Computed values

| Formula | Space group | Case | Theory | Remark | Result |
|---|---|---|---|---|---|
| calcium orthoarsenate | R-3m | p-type transport | HSE06 + SOC | - | Seebeck coefficient at 300 K and a carrier concentration of 1e+18 cm⁻³ 723 μV K⁻¹; Seebeck coefficient at 300 K and a carrier concentration of 1e+19 cm⁻³ 525 μV K⁻¹; Seebeck coefficient at 300 K and a carrier concentration of 1e+20 cm⁻³ 330 μV K⁻¹; Seebeck coefficient at 300 K and a carrier concentration of 1e+21 cm⁻³ 151 μV K⁻¹ |
| CdCuAgSiS<sub>4</sub> | I-4 | p-type transport | r²SCAN + SOC | The undoped crystal's own electrons and holes change the coefficient by 10 μV/K or more up to 10¹⁸ per cm³ at 900 K, and the second set's often at heavier doping and lower temperature too. Those values hang on the gap, and on giving electrons and holes the same relaxation time. r2SCAN usually makes a gap too narrow. HSE06 gives these bands a gap of 2.10 eV | Seebeck coefficient at 300 K and a carrier concentration of 1e+18 cm⁻³ 625 μV K⁻¹; Seebeck coefficient at 300 K and a carrier concentration of 1e+19 cm⁻³ 430 μV K⁻¹; Seebeck coefficient at 300 K and a carrier concentration of 1e+20 cm⁻³ 254 μV K⁻¹; Seebeck coefficient at 300 K and a carrier concentration of 1e+21 cm⁻³ 117 μV K⁻¹ |
| antipolar orthorhombic zirconium(IV) oxide | - | free carriers (electrons) | r²SCAN + SOC | - | Seebeck coefficient at 300 K and a carrier concentration of 1e+18 cm⁻³ -595 μV K⁻¹; Seebeck coefficient at 300 K and a carrier concentration of 1e+19 cm⁻³ -398 μV K⁻¹; Seebeck coefficient at 300 K and a carrier concentration of 1e+20 cm⁻³ -210 μV K⁻¹; Seebeck coefficient at 300 K and a carrier concentration of 1e+21 cm⁻³ -85 μV K⁻¹ |
| ScAgBaF<sub>6</sub> | P-31c | p-type transport | r²SCAN + SOC | The holes are so heavy that they may hop rather than move in bands, which the calculation assumes | Seebeck coefficient at 300 K and a carrier concentration of 1e+18 cm⁻³ 848 μV K⁻¹; Seebeck coefficient at 300 K and a carrier concentration of 1e+19 cm⁻³ 649 μV K⁻¹; Seebeck coefficient at 300 K and a carrier concentration of 1e+20 cm⁻³ 451 μV K⁻¹; Seebeck coefficient at 300 K and a carrier concentration of 1e+21 cm⁻³ 252 μV K⁻¹ |
| Li3Ba2TaN4 | C2/c | electrons | HSE06 + SOC | - | Seebeck coefficient at 300 K and a carrier concentration of 1e+18 cm⁻³ -631 μV K⁻¹; Seebeck coefficient at 300 K and a carrier concentration of 1e+19 cm⁻³ -433 μV K⁻¹; Seebeck coefficient at 300 K and a carrier concentration of 1e+20 cm⁻³ -240 μV K⁻¹; Seebeck coefficient at 300 K and a carrier concentration of 1e+21 cm⁻³ -75 μV K⁻¹ |
| cesium tetradecahydrononaborate | P-1 | free carriers (electrons) | r²SCAN + SOC | - | Seebeck coefficient at 300 K and a carrier concentration of 1e+18 cm⁻³ -676 μV K⁻¹; Seebeck coefficient at 300 K and a carrier concentration of 1e+19 cm⁻³ -478 μV K⁻¹; Seebeck coefficient at 300 K and a carrier concentration of 1e+20 cm⁻³ -281 μV K⁻¹; Seebeck coefficient at 300 K and a carrier concentration of 1e+21 cm⁻³ -96 μV K⁻¹ |
| BaSi<sub>7</sub>N<sub>10</sub> | Pc | free carriers (electrons) | HSE06 + SOC | - | Seebeck coefficient at 300 K and a carrier concentration of 1e+18 cm⁻³ -473 μV K⁻¹; Seebeck coefficient at 300 K and a carrier concentration of 1e+19 cm⁻³ -278 μV K⁻¹; Seebeck coefficient at 300 K and a carrier concentration of 1e+20 cm⁻³ -107 μV K⁻¹; Seebeck coefficient at 300 K and a carrier concentration of 1e+21 cm⁻³ -20 μV K⁻¹ |
| Bi<sub>2</sub>La<sub>4</sub>O<sub>9</sub> | P1 | p-type transport | r²SCAN + SOC | - | Seebeck coefficient at 300 K and a carrier concentration of 1e+18 cm⁻³ 680 μV K⁻¹; Seebeck coefficient at 300 K and a carrier concentration of 1e+19 cm⁻³ 482 μV K⁻¹; Seebeck coefficient at 300 K and a carrier concentration of 1e+20 cm⁻³ 283 μV K⁻¹; Seebeck coefficient at 300 K and a carrier concentration of 1e+21 cm⁻³ 89 μV K⁻¹ |
| stannite Cu2HgGeS4 | I-42m | electrons | HSE06 + SOC | - | Seebeck coefficient at 300 K and a carrier concentration of 1e+18 cm⁻³ -254 μV K⁻¹; Seebeck coefficient at 300 K and a carrier concentration of 1e+19 cm⁻³ -96 μV K⁻¹; Seebeck coefficient at 300 K and a carrier concentration of 1e+20 cm⁻³ -28 μV K⁻¹ |
| PtNa<sub>2</sub>C<sub>2</sub> | P-3m1 | p-type transport | r²SCAN + SOC | The undoped crystal's own electrons and holes change the coefficient by 10 μV/K or more up to 10¹⁹ per cm³ at 300 K, up to 10²⁰ at 600 K and up to 10²⁰ at 900 K, and the second set's often at heavier doping and lower temperature too. Those values, of which some even have their sign reversed, hang on the gap, and on giving electrons and holes the same relaxation time. r2SCAN usually makes a gap too narrow. HSE06 gives these bands a gap of 0.62 eV | Seebeck coefficient at 300 K and a carrier concentration of 1e+18 cm⁻³ 0 μV K⁻¹; Seebeck coefficient at 300 K and a carrier concentration of 1e+19 cm⁻³ 370 μV K⁻¹; Seebeck coefficient at 300 K and a carrier concentration of 1e+20 cm⁻³ 224 μV K⁻¹; Seebeck coefficient at 300 K and a carrier concentration of 1e+21 cm⁻³ 94 μV K⁻¹ |
| magnesium dinitrate | Pa-3 | p-type transport | r²SCAN + SOC | The holes are so heavy that they may hop rather than move in bands, which the calculation assumes | Seebeck coefficient at 300 K and a carrier concentration of 1e+18 cm⁻³ 902 μV K⁻¹; Seebeck coefficient at 300 K and a carrier concentration of 1e+19 cm⁻³ 704 μV K⁻¹; Seebeck coefficient at 300 K and a carrier concentration of 1e+20 cm⁻³ 505 μV K⁻¹; Seebeck coefficient at 300 K and a carrier concentration of 1e+21 cm⁻³ 305 μV K⁻¹ |
| Sr<sub>5</sub>Se<sub>4</sub>S | I4/mmm | p-type transport | HSE06 + SOC | - | Seebeck coefficient at 300 K and a carrier concentration of 1e+18 cm⁻³ 482 μV K⁻¹; Seebeck coefficient at 300 K and a carrier concentration of 1e+19 cm⁻³ 290 μV K⁻¹; Seebeck coefficient at 300 K and a carrier concentration of 1e+20 cm⁻³ 122 μV K⁻¹; Seebeck coefficient at 300 K and a carrier concentration of 1e+21 cm⁻³ 36 μV K⁻¹ |
| dicalcium stannate | Cmce | free carriers (electrons) | HSE06 + SOC | - | Seebeck coefficient at 300 K and a carrier concentration of 1e+18 cm⁻³ -381 μV K⁻¹; Seebeck coefficient at 300 K and a carrier concentration of 1e+19 cm⁻³ -192 μV K⁻¹; Seebeck coefficient at 300 K and a carrier concentration of 1e+20 cm⁻³ -58 μV K⁻¹ |
| InPt<sub>2</sub>Hf<sub>2</sub>Sb | I-42d | free carriers (electrons) | HSE06 + SOC | - | Seebeck coefficient at 300 K and a carrier concentration of 1e+18 cm⁻³ -569 μV K⁻¹; Seebeck coefficient at 300 K and a carrier concentration of 1e+19 cm⁻³ -372 μV K⁻¹; Seebeck coefficient at 300 K and a carrier concentration of 1e+20 cm⁻³ -186 μV K⁻¹; Seebeck coefficient at 300 K and a carrier concentration of 1e+21 cm⁻³ -46 μV K⁻¹ |
| SnSrP | P4/nmm | p-type transport | HSE06 + SOC | - | Seebeck coefficient at 300 K and a carrier concentration of 1e+18 cm⁻³ -2 μV K⁻¹; Seebeck coefficient at 300 K and a carrier concentration of 1e+19 cm⁻³ -2 μV K⁻¹; Seebeck coefficient at 300 K and a carrier concentration of 1e+20 cm⁻³ -2 μV K⁻¹; Seebeck coefficient at 300 K and a carrier concentration of 1e+21 cm⁻³ -4 μV K⁻¹ |
| cubic Ba2BiTaO6 | Fm-3m | holes | HSE06 + SOC | - | Seebeck coefficient at 300 K and a carrier concentration of 1e+18 cm⁻³ 478 μV K⁻¹; Seebeck coefficient at 300 K and a carrier concentration of 1e+19 cm⁻³ 283 μV K⁻¹; Seebeck coefficient at 300 K and a carrier concentration of 1e+20 cm⁻³ 114 μV K⁻¹; Seebeck coefficient at 300 K and a carrier concentration of 1e+21 cm⁻³ 35 μV K⁻¹ |